Calculated properties

Zr on Al's site next to a vacancy of N in wurtzite AlN [P63mc] (charge 0, spin 1, about Cs symmetry) was studied in DD-PBE0 on HSE06 geometries, where its total aluminum spin population equals 0.75 electrons, its total nitrogen spin population equals 0.46 electrons and its total zirconium spin population equals 0.79 electrons. Within PBEsol on HSE06 geometries, Ir substituting for Al in alpha-Al2O3 [R-3c, No. 167] (defect charge -1, electron spin 1/2, point symmetry ~C1) is found to have a total aluminum spin population of 0.01 electrons, a total iridium spin population of 0.67 electrons and a total oxygen spin population of 0.32 electrons.